r²SCAN run on Ca5Ir2ICl (space group I4/mcm) finished: bulk modulus = 39 GPa
r²SCAN run on Cu5SeS3 (space group R3m) finished: bulk modulus = 88 GPa
r²SCAN run on La4Y2O9 (space group C2/m) finished: bulk modulus = 124 GPa
r2SCAN+rVV10 run on La3BiTe3 (space group R3c) finished: bulk modulus = 55 GPa
r²SCAN run on KCuNpS3 (space group Cmcm) finished: bulk modulus = 36 GPa
r²SCAN run on beta-magnesium silicide finished: bulk modulus = 58 GPa; vs measured: bulk modulus = 55 GPa (Voigt average from measured stiffnesses)
r²SCAN run on LuZrGa4 (space group I-4m2) finished: bulk modulus = 90 GPa
r2SCAN+rVV10 run on ordered Mg0.2Cd0.8O (space group I4/mmm) finished: bulk modulus = 155 GPa
r²SCAN run on Sc3B4Cl (space group P-6m2) finished: bulk modulus = 139 GPa
r²SCAN run on Ir4SiTe7 (space group R3) finished: bulk modulus = 128 GPa
r²SCAN run on ordered OsGe0.5Si0.5 (space group P2_1) finished: bulk modulus = 209 GPa
r2SCAN+rVV10 run on BaAuSb (space group P6_3/mmc) finished: bulk modulus = 53 GPa
r²SCAN run on Th3NiPt2 (space group Cmcm) finished: bulk modulus = 118 GPa
r²SCAN run on Tl2MgB4O10 (space group P2_1/c) finished: bulk modulus = 175 GPa
r²SCAN run on CaCo2Pt10Sn3 (space group P4/mmm) finished: bulk modulus = 185 GPa
r2SCAN+U+rVV10 run on copper metasilicate (CuSiO3) (space group P6_3/m) finished: bulk modulus = 46 GPa